Computed values

Task: estimate the DFT-HSE06 result for P on N's site next to P on N's site in wurtzite GaN (P63mc) (charge +1, spin 1/2, about Cs symmetry, nucleus: Ga with 2 N at 1.87 Å and 2 P at 2.23 Å, 2.23 Å from the atom with the most spin) (remark: this charge is never the stable one; the sign means little, as η is near 1).
Answer: ⁶⁹Ga nuclear quadrupole coupling eQV_zz/h 37.6 MHz and quadrupole asymmetry parameter 0.92

Task: estimate the r²SCAN on HSE06 geometries result for a Mg-on-Ga substitution complexed with a F-on-O substitution in beta-Ga2O3 (C2/m) (charge +1, spin 1/2, on the O site with 3 Ga at a mean 1.91 Å and the Ga site with 6 O at a mean 2.00 Å, about C1 symmetry, nucleus: Ga with 4 O at 1.80 to 1.92 Å, 1.92 Å from the atom with the most spin).
Answer: ⁶⁹Ga nuclear quadrupole coupling eQV_zz/h 29.3 MHz and spin-up minus spin-down electron count in the atom's Voronoi cell -0.006 electrons